crystal & system & method & remark & energy of the transition state relative to the neutral site alone and a free H atom [eV] \\
\hline
a regular Si-O bond near the interface of amorphous HfO2 on amorphous SiO2 & 1.3 Å into the amorphous SiO2 from interface 1, total charge 0, reaction: Si-O + a free H atom → Si• + H-O & r2SCAN meta-GGA & one path at one site in one model; the bonds that change differ from those named; the path may cross electronic states; an end point may not be fully relaxed; more than one step, with one saddle converged; not checked against measurements & 1.92 \\